| Formula | Symmetry | Method | Result |
|---|---|---|---|
| Mn2Fe3ZnGe2 | R3m | PBE | ρ 8.23 g/cm³; decomposition energy ΔE_d (compound minus competing phases) 135 meV per atom; crystal binding energy relative to isolated atoms 3.85 eV per atom; density of states at the Fermi energy 0.74 per eV per atom |
| CoPd2F6 | P4_2/mnm | r2SCAN+U | calculated smallest valence-to-conduction band separation at the same k-point 1.71 eV |
| BaCaSi | P4/nmm | PBE | ΔE_f -0.4 eV per atom |
| K2NiO3 | Cmcm | r2SCAN+U | cell volume per atom 16 Å³ per atom |